Computed values

Within r2SCAN+rVV10//rev-vdW-DF2, the surface reaction CH2NH2_ads → CH2_ads + NH2_ads on CoSi2(111), Si termination (remark: the same calculation in rev-vdW-DF2 missed its lab check) is found to have an activation energy (E_a) relative to the adsorbed reactant state of 0.70 eV.